{"compound": "Al4SbAs3", "space_group": "Amm2", "method": "SevenNet-l3i5 (machine-learned potential)", "minimum optical phonon frequency ω_min at the Γ point (imaginary modes negative) [cm⁻¹]": 64.90}
{"compound": "Cs5AgSe3", "space_group": "P-62m", "method": "PET-OMat-S (machine-learned potential)", "minimum optical phonon frequency ω_min at the Γ point (imaginary modes negative) [cm⁻¹]": 17.51}
{"compound": "Sr2PbZrO6", "space_group": "Fm-3m", "method": "GGA-PBEsol", "minimum optical phonon frequency ω_min at the Γ point (imaginary modes negative) [cm⁻¹]": -188.3}
{"compound": "C15 CaAl2", "space_group": "Fd-3m", "system": "at 0.5 GPa", "method": "GGA-PBEsol", "minimum optical phonon frequency ω_min at the Γ point (imaginary modes negative) [cm⁻¹]": 185.2}
{"compound": "ordered Hf0.5Ti0.5O2", "space_group": "P4/mmm", "method": "GGA-PBEsol", "minimum optical phonon frequency ω_min at the Γ point (imaginary modes negative) [cm⁻¹]": -305.9, "mean high-frequency relative permittivity": 7.689, "static refractive index n(0) averaged over directions": 2.773, "experiment": "Hf0.5Ti0.5O2 (orthorhombic, Pbcn): refractive index 2.2 (film, at 550 nm, annealed, XPS Hf:Ti 0.38:0.62)"}
{"compound": "Li3BN2", "space_group": "I41/amd", "method": "GGA-PBEsol", "minimum optical phonon frequency ω_min at the Γ point (imaginary modes negative) [cm⁻¹]": 135.1, "mean high-frequency relative permittivity": 3.899, "static refractive index n(0) averaged over directions": 1.975, "extraordinary minus ordinary refractive index": -0.019}
{"compound": "Pb6SSe2Te3", "space_group": "C2", "method": "PET-OMAD-S (machine-learned potential)", "minimum optical phonon frequency ω_min at the Γ point (imaginary modes negative) [cm⁻¹]": 10.51}
{"compound": "Li3SbO4", "space_group": "Pmn21", "method": "RPBE", "minimum optical phonon frequency ω_min at the Γ point (imaginary modes negative) [cm⁻¹]": 92.31}
{"compound": "Pd2AgCu", "space_group": "Fm-3m", "method": "EAM (force field)", "minimum optical phonon frequency ω_min at the Γ point (imaginary modes negative) [cm⁻¹]": 138.6}
{"compound": "hcp Ru", "space_group": "P63/mmc", "method": "GFN1-xTB (tight binding)", "minimum optical phonon frequency ω_min at the Γ point (imaginary modes negative) [cm⁻¹]": 157.4}
{"compound": "InAlO3", "space_group": "P63/mmc", "system": "under 6 GPa pressure", "method": "GGA-PBE", "minimum optical phonon frequency ω_min at the Γ point (imaginary modes negative) [cm⁻¹]": 92.10, "mean high-frequency relative permittivity": 3.888, "static refractive index n(0) averaged over directions": 1.972, "extraordinary minus ordinary refractive index": -0.053}
{"compound": "Ge3Si", "space_group": "P-3m1", "system": "+1.6% uniaxial strain along [0001], other dimensions held", "method": "PET-OMAD-S (machine-learned potential)", "minimum optical phonon frequency ω_min at the Γ point (imaginary modes negative) [cm⁻¹]": 51.99}
{"compound": "Y2O3", "space_group": "R-3c", "method": "GGA-PBEsol", "minimum optical phonon frequency ω_min at the Γ point (imaginary modes negative) [cm⁻¹]": 151.8}
{"compound": "PbZrO3", "space_group": "P4mm", "system": "under biaxial strain of -0.75% in the (001) plane", "method": "GGA-PBE", "minimum optical phonon frequency ω_min at the Γ point (imaginary modes negative) [cm⁻¹]": -43.34, "mean high-frequency relative permittivity": 5.987, "experiment": "unstrained PbZrO3 (Pbam): electronic permittivity 4.8"}
{"compound": "ZnCdGaAl3O8", "space_group": "R3m", "system": "under biaxial strain of -1.5% in the (0001) plane", "method": "r²SCAN", "minimum optical phonon frequency ω_min at the Γ point (imaginary modes negative) [cm⁻¹]": 153.2}
{"compound": "NiAs-type CrSb", "system": "under 5 GPa pressure", "method": "GGA-PBEsol", "minimum optical phonon frequency ω_min at the Γ point (imaginary modes negative) [cm⁻¹]": 154.3}
{"compound": "GeC", "space_group": "P63/mmc", "system": "under 2 GPa pressure", "method": "r2SCAN+D3(BJ)", "remark": "doubtful", "minimum optical phonon frequency ω_min at the Γ point (imaginary modes negative) [cm⁻¹]": 48.64}
{"compound": "NbAsO5", "space_group": "P4/nmm", "method": "GGA-PBEsol", "minimum optical phonon frequency ω_min at the Γ point (imaginary modes negative) [cm⁻¹]": -70.91, "mean high-frequency relative permittivity": 4.482, "static refractive index n(0) averaged over directions": 2.117, "extraordinary minus ordinary refractive index": -0.043}
{"compound": "CuCl", "system": "two-dimensional structure", "method": "GGA-PBEsol", "minimum optical phonon frequency ω_min at the Γ point (imaginary modes negative) [cm⁻¹]": 71.45}
{"compound": "Nb3MoN4", "space_group": "Pm-3m", "method": "MACE-MPA-0 (machine-learned potential)", "minimum optical phonon frequency ω_min at the Γ point (imaginary modes negative) [cm⁻¹]": -214.7}
{"compound": "LiCuBi2S6", "space_group": "R3", "method": "GGA-PBE", "minimum optical phonon frequency ω_min at the Γ point (imaginary modes negative) [cm⁻¹]": 44.00}
{"compound": "ordered Ge0.5Si0.5O2", "space_group": "Cmmm", "method": "r²SCAN", "minimum optical phonon frequency ω_min at the Γ point (imaginary modes negative) [cm⁻¹]": 194.9, "mean high-frequency relative permittivity": 3.608}
{"compound": "MgCdF4", "space_group": "Cmmm", "system": "on the lattice of MgZnF4", "method": "GGA-PBE", "minimum optical phonon frequency ω_min at the Γ point (imaginary modes negative) [cm⁻¹]": -119.2}
{"compound": "AlIn2GaAs4", "space_group": "P-42m", "method": "GGA-PBEsol", "minimum optical phonon frequency ω_min at the Γ point (imaginary modes negative) [cm⁻¹]": 47.26}
{"compound": "ScInSi2O7", "space_group": "C2", "method": "GGA-PBE", "minimum optical phonon frequency ω_min at the Γ point (imaginary modes negative) [cm⁻¹]": 126.5}
{"compound": "wurtzite MgTe", "space_group": "P63mc", "system": "under biaxial strain of +0.75% in the (0001) plane", "method": "optB88-vdW", "minimum optical phonon frequency ω_min at the Γ point (imaginary modes negative) [cm⁻¹]": 49.95}
{"compound": "ordered Sn0.125Si0.375Ge0.5", "space_group": "I-42m", "method": "SevenNet-0 (machine-learned potential)", "minimum optical phonon frequency ω_min at the Γ point (imaginary modes negative) [cm⁻¹]": 85.45}
{"compound": "Ba2AgSb", "space_group": "Fm-3m", "system": "+1.12% shear, axes [110] and [001]", "method": "revPBE+D3(BJ)", "minimum optical phonon frequency ω_min at the Γ point (imaginary modes negative) [cm⁻¹]": 67.03}
{"compound": "Y2ScInN4", "space_group": "R3m", "system": "under biaxial strain of -4.5% in the (0001) plane", "method": "GGA-PBEsol", "minimum optical phonon frequency ω_min at the Γ point (imaginary modes negative) [cm⁻¹]": 96.28}
{"compound": "AuSiAs", "space_group": "F-43m", "system": "on the lattice of NiSiAs", "method": "LDA", "minimum optical phonon frequency ω_min at the Γ point (imaginary modes negative) [cm⁻¹]": 246.5}
{"compound": "Pd3Au3Sn2", "space_group": "Pmm2", "method": "SevenNet-l3i5 (machine-learned potential)", "minimum optical phonon frequency ω_min at the Γ point (imaginary modes negative) [cm⁻¹]": 27.72}
{"compound": "WMoS2Te2", "space_group": "P-6m2", "system": "at 2 GPa", "method": "LDA", "minimum optical phonon frequency ω_min at the Γ point (imaginary modes negative) [cm⁻¹]": 37.06}